Simulation summary

Task: estimate the hybrid DFT (HSE06) result for an yttrium interstitial defect in c-elemental silicon (charge +1, spin 1, about C3v symmetry, nucleus: Si with 4 Si at 2.34 to 2.36 Å, 4.55 Å from the atom with the most spin, mean of 6 alike) (remark: the ground state is unsure).
Answer: atomic spin population (Voronoi partitioning) 0.011 electrons, s contribution to the site's PAW-sphere spin magnetisation 0.003 electrons and d-orbital spin population in the atom's PAW sphere 0.001 electrons

Task: estimate the hybrid DFT (HSE06) result for Zr on Hf's site in monoclinic HfO2 (P21/c) (charge -1, spin 1/2, about C1 symmetry, nucleus: Hf with 7 O at 2.07 to 2.25 Å, 3.32 Å from the atom with the most spin).
Answer: atomic spin population (Voronoi partitioning) 0.082 electrons, N_p↑ − N_p↓ in the atom's PAW sphere 0.001 electrons and d-orbital spin population in the atom's PAW sphere 0.068 electrons

Task: estimate the r²SCAN on HSE06 geometries result for silicon-site tin in beta-trisilicon tetranitride (charge -1, spin 1/2, about Cs symmetry, nucleus: Si with 4 N at 1.69 to 1.77 Å, 3.0 Å from the atom with the most spin, mean of 2 alike) (remark: this charge is never the stable one).
Answer: atomic spin population (Voronoi partitioning) 0.004 electrons

Q: What does hybrid DFT (HSE06) give for silicon-site chromium in 4H-carborundum (4H polytype, charge 0, spin 1, on the quasi-cubic site of Si, about C3v symmetry, nucleus: Si with 4 C at 1.88 to 1.90 Å, 3.12 Å from the atom with the most spin, mean of 3 alike)?
A: The atomic spin population (Voronoi partitioning) is 0.008 electrons, the s contribution to the site's PAW-sphere spin magnetisation is 0.003 electrons, the N_p↑ − N_p↓ in the atom's PAW sphere is 0.005 electrons and the d-orbital spin population in the atom's PAW sphere is -0.001 electrons.

Task: estimate the DD-PBE0 on HSE06 geometries result for As on Si's site next to a vacancy of O in α-quartz SiO2 (P3221) (charge 0, spin 1/2, about C1 symmetry, nucleus: Si with 3 O at 1.62 to 1.63 Å, with the most spin).
Answer: atomic spin population (Voronoi partitioning) 0.532 electrons

Task: estimate the PBEsol on HSE06 geometries result for a vacancy of Ge next to a vacancy of Si in zinc-blende SiGe (F-43m) (an ordered alloy, charge -1, spin 1/2, about C1 symmetry, nucleus: Ge with 3 Si at 2.41 to 2.49 Å, 3.61 Å from the atom with the most spin) (remark: the ground state is unsure; sensitive to the k-mesh).
Answer: atomic spin population (Voronoi partitioning) 0.153 electrons